Simulation summary

Formula	Space group	Theory	Electron DOS effective mass [m_0]	Conduction-band effective DOS at 300 K [cm^-3]	Energy separation to the next conduction band of the same spin [eV]	Effective mass (holes) [m_0]	Density of states effective mass of holes [m_0]	Effective density of states at the valence band edge at 300 K [cm^-3]
AgCrZrS₄	No. 8	r2SCAN	2.4	9.1e+19	0.01	0.72	0.96	2.4e+19